clean Si(001)-(2×1) surface, reaction SiH3Cl(g) → SiH3* + Cl* (dissociative adsorption; the two halves go to facing atoms of two dimer rows) at whichever two nearby dimer atoms give the lowest path (bare Si and bare Si), periodic surface cell, 2.36 nm²; r2SCAN+rVV10 (remark: a state with two lone dangling bonds may have a lower, spin-polarized form); zero-point energy correction to the reaction energy from the separated reactants to the product 0.03 eV
a-SiO2 with an OH site density of 4.1 sites/nm², full inhibitor layer of benzoic acid (bound by PhCOOH + OH* → C7H5O2* + H2O), 1.45 nm² slab cell, inhibitor loading 3.4 molecules/nm²; r2SCAN+rVV10 (remark: one patch of a glass that a learned potential made; the slab has a lower form); largest pinhole diameter after desorption of the least strongly bound molecule 3.8 angstrom; surface coverage θ from the molecules' van der Waals radii 0.89; diameter of the largest gap in the layer 1.7 angstrom; mean thickness of the molecular layer, from the surface to each molecule's top atom 4.6 angstrom
ZnF2(110) with a single ZnF2 unit added, reaction Zn(acac)* + F* → ZnF(acac)(g) at the added Zn atom (originally bonded to 5 F), 1.65 nm^2 surface supercell; r2SCAN+rVV10 (remark: not checked against measurements); ΔE_des of the etch product 2.95 eV
dissociative (e,2e) reaction of gas-phase SiHFBr2 leading to neutral SiHFBr and the Br⁺ ion; ωB97M-V//ωB97X-D3(BJ) (remark: not checked against measurements); thermochemical threshold at 0 K 15.75 eV